Simulation summary

We ran r2SCAN on the (101) facet of MoIr (space group P4/mmm) (8.9 Å film) and found that its average DOS within approximately ±0.2 eV of the Fermi level is 0.789 states/eV per atom.

We ran PBEsol on magnesium-site selenium in anti-bixbyite Mg3N2 (1 in 24) and found that its substitution energy E_sub is 4.04 eV.